DFT results

## 8-formula-unit perovskite BaZrO3 cell containing 1 Ga in place of Zr and 1 H on interstitial sites, lowest arrangement found, stress-free, space group P1, pseudocubic axes a ≤ b ≤ c, single domain at 0 K and fixed strain
DFT (PBEsol) results
remark: not checked against measurements; its symmetry isn't settled
permittivity between fields of ±1 MV/cm (along b): 52.7
polarization induced by 1 MV/cm (along b, in the stiffer sense): 4.51 μC/cm²
energy density stored at 1 MV/cm (along b, in the stiffer sense): 2.24 J/cm³
polarization induced by 1 MV/cm (along b, in the softer sense): 4.65 μC/cm²
energy density stored at 1 MV/cm (along b, in the softer sense): 2.31 J/cm³

## Ga-Zn-O in the amorphous phase (Ga:Zn at. ratio 2:1), O atom (bonded to 2 Ga and 1 Zn; 3.13 Å from the defect) (the higher in shift of 2 such) at an O vacancy holding two H (charge +2; as one H on metal and a hydroxyl; the missing O was bonded to 2 Ga and 2 Zn; nearest metals Ga at 1.9 Å, Zn at 1.9 Å, Ga at 2.4 Å, Zn at 2.5 Å and Zn at 3.3 Å)
DFT (r2SCAN) results
remark: not checked against measurements; a learned potential made the glass; without the cell's charged background, about 0.2 eV higher per unit of positive charge; with the core hole its sign may differ
initial-state O 1s binding-energy shift (relative to its element's mean in the defect-free film): -0.26 eV
initial-state O 1s binding-energy shift (relative to the same atom without the defect): -0.56 eV

## rutile tin(IV) oxide (space group P4_2/mnm, #136), interstitial Au, in the lowest form on its migration path
hybrid DFT (HSE06) results
remark: not checked against measurements
lowest principal value of the elastic dipole (positive if it expands the crystal) (charge +1, Fermi level at the valence band top): 12.9 eV
middle principal value of the elastic dipole (positive if it expands the crystal) (charge +1, Fermi level at the valence band top): 18.0 eV
highest principal value of the elastic dipole (positive if it expands the crystal) (charge +1, Fermi level at the valence band top): 34.3 eV

## amorphous mixed oxide of indium, gallium and zinc in the atomic proportions 1:1:4, Zn atom (bonded to 4 O; 3.96 Å from the defect) at interstitial H (charge +1; as a hydroxyl; nearest metals Zn at 2.3 Å, Ga at 2.6 Å, Ga at 2.7 Å, In at 2.9 Å and Zn at 2.9 Å)
HSE06 on r²SCAN geometries results
remark: such values missed their lab check; a learned potential made the glass
quadrupole coupling C_Q of ⁶⁷Zn: -32.5 MHz